* monoclinic ZrO2 (P21/c), Ge on Zr's site next to a vacancy of O, charge +1, spin 1/2, on the O site with 3 Zr at a mean 2.09 Å, about C1 symmetry, nucleus: O with 1 Ge at 1.82 Å and 2 Zr at 2.07 to 2.18 Å, 1.82 Å from the atom with the most spin: HSE06 (remark: this charge is never the stable one) a$_{iso}$(¹⁷O) -43.2 MHz, ¹⁷O dipolar hyperfine coupling T (A∥ = a$_{iso}$ + 2T) -12.1 MHz, ¹⁷O quadrupolar coupling constant C$_{Q}$ -3.88 MHz, asymmetry parameter η 0.16, Voronoi spin population of the atom 0.074 electrons, l = 0 projected spin population in the atom's PAW sphere 0.005 electrons
* anatase TiO$_{2}$, Y-for-Ti substitution, charge 0, spin 1/2, about C2v symmetry, nucleus: O with 2 Ti at 2.14 Å and 1 Y at 2.33 Å, with the most spin: PBEsol on HSE06 geometries (remark: a lower, rearranged state exists) a$_{iso}$(¹⁷O) -26.5 MHz, ¹⁷O dipolar hyperfine coupling T (A∥ = a$_{iso}$ + 2T) -104 MHz, ¹⁷O quadrupolar coupling constant C$_{Q}$ -11.0 MHz, Voronoi spin population of the atom 0.719 electrons
* monoclinic HfO$_{2}$, defect pair of a S-for-O substitution and a Sr-for-Hf substitution, charge +1, spin 1/2, on the O site with 3 Hf at a mean 2.08 Å, about C1 symmetry, nucleus: O with 3 Hf at 2.04 to 2.13 Å, 2.55 Å from the atom with the most spin: PBEsol on HSE06 geometries (remark: this charge is never the stable one) a$_{iso}$(¹⁷O) -13.6 MHz, ¹⁷O dipolar hyperfine coupling T (A∥ = a$_{iso}$ + 2T) -9.67 MHz, ¹⁷O quadrupolar coupling constant C$_{Q}$ 0.91 MHz, Voronoi spin population of the atom 0.064 electrons
* β-Ga$_{2}$O$_{3}$, Sr-for-Ga substitution, charge 0, spin 1/2, on the Ga site with 6 O at a mean 2.00 Å, about C1 symmetry, nucleus: O with 3 Ga at 1.86 to 2.05 Å, 2.38 Å from the atom with the most spin: HSE06 (remark: a lower, rearranged state exists) a$_{iso}$(¹⁷O) -66.4 MHz, ¹⁷O dipolar hyperfine coupling T (A∥ = a$_{iso}$ + 2T) -49.4 MHz, ¹⁷O quadrupolar coupling constant C$_{Q}$ 3.00 MHz, asymmetry parameter η 0.80, Voronoi spin population of the atom 0.299 electrons, l = 0 projected spin population in the atom's PAW sphere 0.010 electrons